DFT results

crystal & space group & system & method & result \\
\hline
211 MAX phase Ta$_2$AlC & - & Pb$_\text{Ta}$ center, 1 out of 16 & HSE06 & D(E) averaged from about 0.4 eV below to about 0.4 eV above E$_F$ 0.275 states/eV per atom \\
Zr$_2$AlC & #166 & (11-20) surface, film 9.9 angstroms in thickness & TASK & electron work function 2.45 eV \\